DFT results

| compound | symmetry | case | method | remark | result |
|---|---|---|---|---|---|
| rutile tin(IV) oxide | - | Ni_Sn, neutral, 1e20 defects/cm³, averaged over directions | r²SCAN + T-matrix and Boltzmann transport | this method missed its lab check | k_L (T = 300 K, boundary scattering length 20 nm) 10.5 W/(m K); k_L (T = 300 K, boundary scattering length 100 nm) 19.3 W/(m K); k_L (T = 300 K, boundary scattering length 1000 nm) 30.5 W/(m K) |
| C segregants at the asymmetric 52.2° Σ75 (3 -4 0)/(2 -11 10) grain boundary in fcc Ir | - | lowest arrangement found, 5.41 solute atoms per nm² | r2SCAN meta-GGA | not checked against measurements; the solute changed the boundary's structure | E_seg relative to the most stable site in bulk Ir, averaged per solute atom (negative if bound) -1.81 eV |
| a-InGaZnO4 | - | O atom (bonded to 2 Ga and 1 Zn; 2.87 Å from the defect) at an O vacancy holding one H (charge -1; as H on metal; the missing O was bonded to 1 In, 1 Ga and 2 Zn; nearest metals Ga at 2.0 Å, In at 2.1 Å, Zn at 2.3 Å, Zn at 2.4 Å and In at 3.6 Å) | r2SCAN meta-GGA | such values missed their lab check; a learned potential made the glass; it may ionize in a larger cell; metals trap two of the electrons, and in HSE06 such forms are almost never as stable as charge +1; the sign means little, as η is near 1 | ¹⁷O quadrupole coupling constant (C_Q) -3.86 MHz; EFG asymmetry parameter η 0.97 |
| GaN (wurtzite), B content 20.8% of cation sites | - | stress-free, one quasi-random Ga38B10N48 cell, single domain | HSE06 hybrid DFT | not checked against measurements | 31 component of the piezoelectric stress tensor e -0.47 C/m²; 15 component of the piezoelectric stress tensor e -0.24 C/m²; e31,f piezoelectric coefficient of a substrate-clamped film -0.52 C/m² |
| β-ZrSi | Cmcm | (111) top surface, current in that plane and perpendicular to [1-10], single crystal with fully diffuse surfaces | r²SCAN + a Boltzmann size-effect model | not checked against measurements; its bulk resistivity comes from a calculation that missed its lab check | thin-film resistivity at 295 K and 5 nm thickness 29.5 μΩ-cm; thin-film resistivity at 295 K and 10 nm thickness 21.6 μΩ-cm; thin-film resistivity at 295 K and 20 nm thickness 17.2 μΩ-cm |
| CC(O)CC(CF3)O adsorbed on the Al-terminated θ-CuAl2(001) surface | - | - | RPBE//rev-vdW-DF2 | the same calculation in rev-vdW-DF2 missed its lab check; the surface itself rearranges | formation energy with CH4(g), H2O(g), HF(g) and H2(g) as reference species 9.48 eV |
| Ru(0001) (bare) versus SiOCH, represented by methylated amorphous SiO2 with 2.8 Si–CH3 and 1.4 OH per nm² | - | initial uptake of (2,4-dimethylpentadienyl)(ethylcyclopentadienyl)ruthenium after the inhibitor aniline (100 Pa; a layer with a one-molecule gap in each cell wherever it stays), precursor at 10 Pa | transition-state theory on rev-vdW-DF2//r²SCAN+rVV10 (no better than guessing on published processes) | this method missed its lab check on sticking probabilities; first steps on ideal surfaces, not a film's selectivity; one patch of a glass that a learned potential made; the slab may have a lower form; this approach missed its lab check on selectivity; uptake on Ru(0001) may be too high; uptake on SiOCH is rough | log10 of the uptake rate ratio of Ru(0001) to SiOCH at 250 °C 10.9; log10 of the uptake rate ratio of Ru(0001) to SiOCH at 350 °C 9.7 |
| single W atom on freestanding 1T-TiS2 monolayer with one S vacancy in the top S layer | - | - | rev-vdW-DF2 on r²SCAN+rVV10 geometries | not checked against measurements; a lower path may be missing; a trap on the path costs more to leave; from below, a trap on the path costs more to leave; the highest hop lies on one face, not in the crossing | energy barrier for penetration through the sheet from above, measured from the landing site 0.85 eV; penetration barrier from below, relative to the landing site 1.34 eV |
| extra Sn atom in organosilicate glass (SiCOH) with CH2 as a quarter of its bridges | - | mean over cells' lowest sites | HSE06 on r²SCAN geometries | not checked against measurements; the glass is a bond-switching model | (2+/1+) charge transition level above the VBM 1.90 eV; (1+/0) charge transition level above the VBM 2.68 eV |
| H3PO4-facilitated splitting of the Si–N linkage of Si(NH2)2(OH)-NH2 (a molecular model of silicon nitride) by water in aqueous media | - | 3 further explicit waters, etchant at 1 mol/L, an alternative to the lowest path found, associative path | ωB97M-V/C-PCM//B3LYP-D4 | this method missed its lab check; ωB97M-V's Si-N barriers are far below those from measured etch rates | Gibbs free energy of activation ΔG‡ at 25 °C for the greatest climb from the reactants or any previously reached minimum 31.9 kJ mol⁻¹ |
| water attack on the SiN_x model cluster Si(NH2)3-NHSiH3 in the aqueous phase with rupture of the Si–N bond | - | 3 further explicit waters, in pure water, associative path | PBE0-D3(BJ)/SMD//B3LYP-D4 | this method missed its lab check; in ωB97M-V/SMD it lies below a neighboring minimum, so is no barrier from that side | G_rel of the 3rd TS (H transfer, T = 25 °C, zero at separated reactants) 24.6 kJ mol⁻¹ |
| the gas-phase dissociation CHF=CF → CHF + CF | - | parent molecule: 1,2-difluorovinyl radical | PBE0-D3(BJ)//ωB97X-D3(BJ) | not checked against measurements | bond dissociation energy at 0 K 4.84 eV |
| the reaction BH2Cl* → BHCl* + H* on Mo(110) | - | - | RPBE//rev-vdW-DF2 | not checked against measurements | ΔE of reaction with adsorbates at infinite separation -0.05 eV |
| Co(0001) with adsorbed AlCl3 and no other surface species or termination layer | - | coverage 1.19 per nm², intact | vdW-DF2 | at best metastable, as a reacted form is lower in r2SCAN+rVV10 | shortest bond from adsorbate Al to surface Co 2.40 Å |
| hydroxylated α-cristobalite SiO2(101) with 4.9 single silanols per nm² | - | reaction O-Mo(NMe2)3* + H2O → O-Mo(NMe2)2(OH)* + HNMe2 (co-reactant's ligand exchange; following O-H* + Mo(NMe2)4 → O-Mo(NMe2)3* + HNMe2; the grafted Mo is bonded to one O of the surface), 1.63 nm² cell | ωB97M-V//r²SCAN+rVV10 | not checked against measurements | adsorption energy before reaction (negative if bound) -0.58 eV; energy of reaction between isolated reactants and isolated products 0.16 eV |
| bare InP(110) | - | Hf atom (in C6H18HfN3; bonded to 3 N, and to P of the surface) of the adsorbed product of the step Hf(NMe2)4 → Hf(NMe2)3* + NMe2*, coverage 0.68 per nm² | r²SCAN+rVV10 | the product may have lower forms | length of the shortest hafnium–nitrogen bond 1.99 Å; maximum Hf–N bond length 2.18 Å; hafnium–phosphorus bond distance to the surface 2.60 Å; z − z(top heavy atom of the adsorbate-free surface) 1.7 Å |
| F–Si(100)(2×1) with one Si–F bond per dimer atom | - | O atom (in C7H5CoO2; bonded to C) of reacted CoCp(CO)2 (inserted into a surface Si-Si bond), coverage 0.85 per nm² | PBEsol ΔSCF on r²SCAN+rVV10 geometries | not checked against measurements; other products may be lower | core-level O 1s binding-energy shift (relative to O bonded to C in gaseous CoCp(CO)2) -0.49 eV |
| C in place of one Si atom 0.7 Å below the Si/Ti-terminated TiSi(210) surface | - | axes b < c < a | rev-vdW-DF2 | - | height of the carbon atom over the uppermost atoms of the pristine surface -1.19 Å; off-center displacement of C 0.57 Å; shortest C–Si distance 2.06 Å; shortest C–Ti distance 2.21 Å; Bader effective charge of C -1.77 e; maximum host-atom displacement Δr_max 0.28 Å |
| gas-phase dissociation AlH(iPr)⁺ → Al(iPr)⁺ + H | - | - | ωB97M-V//ωB97X-D3(BJ) | not checked against measurements | energy change on dissociation at 0 K 2.72 eV |
| SiH2Cl adsorbed on Si-terminated C54 TiSi2(111) with 8.8 × 10¹⁴ atoms/cm² of predeposited Si | - | 1.36 nm² cell | optB88-vdW//rev-vdW-DF2 | the same calculation in rev-vdW-DF2 missed its lab check on clean surfaces | energy of formation from SiH4(g), HCl(g) and H2(g) -1.44 eV; ΔE_ads relative to the clean surface (positive = weaker adsorption) -0.09 eV |
| O-vacancy defect in a-In-Ga-Zn-O of metal composition In:Ga:Zn = 1:3:6 (atomic) | - | 154-atom sample no. 4 | DD-PBE0 + transition-state theory with r²SCAN prefactors | a learned potential made the glass; not checked against measurements; corrected for the glass's own relaxation | effective activation energy of defect diffusion, charge state +2, 100 to 400 °C 1.20 eV; log10 of the diffusion prefactor in cm²/s (charge +2, 100 to 400 °C) -1.0 |
| monoclinic ZrO2(-111), hydroxylated (4.5 bridging OH per nm²) | - | H2 adsorbed on a full inhibitor layer of butanal (bound by butanal + H* → C4H9O*; 3.0 per nm²), 1.33 nm² cell, gas at 10 Pa | transition-state theory on rev-vdW-DF2//r²SCAN+rVV10 | r2SCAN+rVV10 missed its lab check on layers' densities and losses; the reference surface relaxed to a lower form | log10 θ_mol,eq (fractional, non-reactive) at 250 °C -8.2 |
| the reaction SiH(CH3)2* → Si(CH3)2* + H* on Ni(111) | - | - | optB88-vdW//rev-vdW-DF2 | not checked against measurements | ΔE of reaction with adsorbates at infinite separation -0.22 eV |
| the aqueous reaction H2O2 + Ge(OH)3(OGeF3) → GeF3(OOH) + Ge(OH)4 | - | undissociated molecules at 1 mol/L in pure water, no explicit solvent | DLPNO-CCSD(T)/CBS//B3LYP-D4 plus ωB97M-V/SMD solvation | checked against only a few measurements | Δ_rG(25 °C) 23.4 kJ mol⁻¹ |